{"formula": "RbAu4Ga4", "sg": "I4/m", "xc": "r2SCAN", "principal EFG component Vzz at the Au site [×10²¹ V/m²]": 34.1, "electric field gradient asymmetry η at the gold nucleus": 0.11}
{"formula": "CaMnCl6", "sg": "#5", "xc": "r²SCAN + spin-orbit coupling", "orbital moment of Mn with magnetisation in the [0.59 0 1] direction [Bohr magnetons]": 0.002, "orbital moment μL of Mn for b-axis magnetisation [Bohr magnetons]": 0.003}